Within DFT-r2SCAN, Nd2Co6Ni6Ge8H (P3m1) (no spin) is found to have a formation energy of -0.29 eV per atom.
Ag8Hg4NiGe3O16 (P1) was studied in DFT-r2SCAN, where its formation energy equals -0.67 eV per atom.
TaRhGa (P63/mmc) was studied in DFT-r2SCAN, where its formation energy equals -0.56 eV per atom.
Within r2SCAN+rVV10, AgZn6InTe8 (P-42m) is found to have a formation energy of -0.47 eV per atom.
Within r2SCAN+rVV10, Zr2AsTe2 (R-3m) is found to have a formation energy of -1.19 eV per atom.
Within DFT-r2SCAN, A15 niobium-germanium is found to have a formation energy of -0.34 eV per atom.
Within DFT-r2SCAN, Fe2Pd5 (C2/c) is found to have a formation energy of -0.13 eV per atom.
GaGeTe (R-3m) was studied in r2SCAN+D4, where its formation energy equals -0.28 eV per atom.